CuCo2F9 (C2) | r2SCAN+U | shear modulus G 48.1 GPa | modulus of elasticity in tension 125 GPa | Poisson ratio (ν) 0.30 | ρ 3.62 g/cc | B 104 GPa | elastic anisotropy index Aᵁ 3.7
TlIn2AcI6 (R3) | r2SCAN+rVV10 | hull distance 91 meV/atom | cohesive energy 3.02 eV atom⁻¹ | ρ 4.98 g/cc | ΔHf (incl. SOC) -0.968 eV atom⁻¹